Calculated properties

- intermetallic MnPtBi in No. 131: r2SCAN near-Fermi-level density of states (DOS, window half-width ≈ 0.2 eV) 0.409 states/eV per atom, electron spin polarization in an energy window around E$_F$ -8.25 %, largest on-site spin moment 4.325 μ_B
- In$_4$S$_3$Te$_3$ in No. 12: r2SCAN+rVV10 near-Fermi-level density of states (DOS, window half-width ≈ 0.2 eV) 0.108 states/eV per atom
- scandium niobium selenide ScNbSe$_4$ in No. 187: vdW-DF near-Fermi-level density of states (DOS, window half-width ≈ 0.2 eV) 1.227 states/eV per atom
- HfPtSeSTe2, sheet, on the lattice of HfZrSeSTe2: PBEsol near-Fermi-level density of states (DOS, window half-width ≈ 0.2 eV) 0.269 states/eV per atom
- intermetallic Cu$_6$AlGa in No. 25, lattice parameters set to Cu$_6$AlSn values: PW91 near-Fermi-level density of states (DOS, window half-width ≈ 0.2 eV) 0.337 states/eV per atom
- calcium zirconium cadmium antimonide CaZrCd$_4$Sb$_4$ in No. 10, -1.5% biaxial strain in (001), no Poisson relaxation: PBEsol (remark: doubtful) near-Fermi-level density of states (DOS, window half-width ≈ 0.2 eV) 0.356 states/eV per atom
- CaLu2ZrCu4 in R-3m, +1.5% uniaxial strain along [0001]: PW91 near-Fermi-level density of states (DOS, window half-width ≈ 0.2 eV) 0.750 states/eV per atom
- LaTiSO6 in P312: r2SCAN near-Fermi-level density of states (DOS, window half-width ≈ 0.2 eV) 0.428 states/eV per atom
- NiSi2 in Fm-3m: PBE near-Fermi-level density of states (DOS, window half-width ≈ 0.2 eV) 0.298 states/eV per atom, mean carrier speed at the Fermi energy 6.909 10⁵ m/s, G$_H$ 47.19 GPa, E$_{Hill}$ 127.6 GPa, elastic stiffness coefficient c$_{11}$ 178.8 GPa, elastic stiffness coefficient c$_{12}$ 125.7 GPa
- tungsten molybdenum nitride WMoN$_2$ in No. 187, -1% equibiaxial strain in (0001): PBE near-Fermi-level density of states (DOS, window half-width ≈ 0.2 eV) 0.564 states/eV per atom, mean carrier speed at the Fermi energy 6.165 10⁵ m/s, strain energy 4.172 meV per atom, avg. in-plane stress (+ = tension) -6.471 GPa
- copper tin antimonide Cu$_6$SnSb in No. 25: r2SCAN near-Fermi-level density of states (DOS, window half-width ≈ 0.2 eV) 0.209 states/eV per atom
- MoSiC$_2$ in No. 156, +0.8% equibiaxial strain in (0001): PBE (remark: doubtful) near-Fermi-level density of states (DOS, window half-width ≈ 0.2 eV) 0.290 states/eV per atom
- Ti3Ta2Ru4Cu in P4mm: PBE near-Fermi-level density of states (DOS, window half-width ≈ 0.2 eV) 0.469 states/eV per atom
- tungsten(IV) oxide in No. 225, at a pressure of 6 GPa: LDA near-Fermi-level density of states (DOS, window half-width ≈ 0.2 eV) 1.364 states/eV per atom, mean carrier speed at the Fermi energy 2.196 10⁵ m/s
- cobalt palladium nickel germanide Co$_2$PdNiGe$_4$ in No. 6, -0.75% equibiaxial strain in (001): PBEsol near-Fermi-level density of states (DOS, window half-width ≈ 0.2 eV) 0.403 states/eV per atom, strain energy 1.217 meV per atom, avg. in-plane stress (+ = tension) -1.849 GPa
- potassium praseodymium hydride KPrH$_2$ in No. 164, at a pressure of 1.5 GPa: PBEsol near-Fermi-level density of states (DOS, window half-width ≈ 0.2 eV) 1.897 states/eV per atom, mean carrier speed at the Fermi energy 0.972 10⁵ m/s, electron spin polarization in an energy window around E$_F$ 74.03 %, largest on-site spin moment 2.048 μ_B